Simulation summary

crystal, space group, system, theory, result
ScPt5Sb, P4/mmm, -, PBEsol+SOC, density of states within about 0.2 eV of the Fermi level 0.177 states/eV per atom
LiCu8, I4/mmm, -, r2SCAN+SOC, density of states within about 0.2 eV of the Fermi level 0.293 states/eV per atom
RhCo5Ni4, P3m1, "biaxial ε_∥ = -1.5%, (0001) plane", r²SCAN, density of states within about 0.2 eV of the Fermi level 0.786 states/eV per atom; spin polarisation near the Fermi level -63.18 %; largest spin moment on one atom 1.959 μB
SrPd2SnP, I4mm, -, MS0, density of states within about 0.2 eV of the Fermi level 0.430 states/eV per atom
IrB2 (iridium diboride), Pmmn, -, TPSS, density of states within about 0.2 eV of the Fermi level 0.289 states/eV per atom
fcc iridium, -, "biaxial ε_∥ = -1.5%, (110) plane", LDA, "density of states within about 0.2 eV of the Fermi level 0.842 states/eV per atom; mean Fermi velocity 8.408 10⁵ m/s; energy relative to the unstrained cell 17.60 meV/atom; mean in-plane stress, positive in tension -13.76 GPa"
Mn2Au3, I4/mmm, -, r²SCAN, density of states within about 0.2 eV of the Fermi level 0.351 states/eV per atom; spin polarisation near the Fermi level -19.08 %; largest spin moment on one atom 4.154 μB
LiO (lithium peroxide), Fm-3m, -, MS2, density of states within about 0.2 eV of the Fermi level 1.288 states/eV per atom; mean Fermi velocity 2.438 10⁵ m/s; energy relative to the P63/mmc structure 642.6 meV/atom
Sc4SbTeSeS, P2/m, -, GGA-PBEsol, density of states within about 0.2 eV of the Fermi level 0.477 states/eV per atom
ScZr2Au3Al3, Amm2, -, HISS+SOC, density of states within about 0.2 eV of the Fermi level 0.262 states/eV per atom
CeOBiS2, P4/nmm, -, rev-vdW-DF2, density of states within about 0.2 eV of the Fermi level 1.704 states/eV per atom; spin polarisation near the Fermi level 84.33 %; largest spin moment on one atom 0.688 μB
PdTe6Br2, P-1, -, rev-vdW-DF2, density of states within about 0.2 eV of the Fermi level 0.269 states/eV per atom; shear modulus (Hill average) 10.84 GPa; Young's modulus (Hill average) 28.99 GPa; Poisson's ratio (Hill average) 0.337
CuAl, P-6m2, -, LDA, density of states within about 0.2 eV of the Fermi level 0.275 states/eV per atom; mean Fermi velocity 11.48 10⁵ m/s
Hf2ZrSe4Te2, Cm, P = 4 GPa, BEEF-vdW, density of states within about 0.2 eV of the Fermi level 0.188 states/eV per atom
NbGe2O6, P-31m, -, r²SCAN, density of states within about 0.2 eV of the Fermi level 0.378 states/eV per atom
1T-titanium diselenide, P-3m1, -, LDA+SOC, density of states within about 0.2 eV of the Fermi level 0.344 states/eV per atom; mean Fermi velocity 3.541 10⁵ m/s